compound & symmetry & theory & density of states at the Fermi energy [per eV per atom] \\
\hline
Y2IrPt3Al4 & P-4m2 & r²SCAN & 0.63 \\
Ag2 In1 La2 & Cmmm & r²SCAN & 0.77 \\
Ge6 Ni1 Y2 & Cmmm & r²SCAN & 0.31 \\
Au1 Sc2 Zn2 & Cm & r²SCAN & 0.61 \\
Nb1 Ru1 V1 & P4/nmm & r²SCAN & 0.72 \\
Cu3 La2 Zn5 & P-4m2 & r²SCAN & 0.70 \\
B2 C1 Sc1 & Pbam & r²SCAN & 0.20 \\
Ag1 As4 Ni1 Sr2 & Amm2 & r²SCAN & 0.46 \\
Hf1 Rh1 Zr4 & C2/m & r²SCAN & 0.85 \\
Cu1 Mn1 S4 Sb1 & Imma & r²SCAN & 0.37 \\
In1 Pd1 Sr1 & Pnma & r²SCAN & 0.49 \\
Au1 Sn2 Sr1 Zn1 & I-4m2 & r²SCAN & 0.24 \\